Calculated properties

| Formula | Symmetry | Method | Density of states at the Fermi level [per eV per atom] |
|---|---|---|---|
| LaAu$_{3}$In$_{4}$ | P4/mmm | r²SCAN | 0.42 |
| Sc$_{2}$MoRu$_{3}$ | Cmmm | r²SCAN | 0.37 |
| Y4InSi | P21/m | r²SCAN | 0.60 |
| Na2InPaTe4 | P2/m | r²SCAN+rVV10 | 0.36 |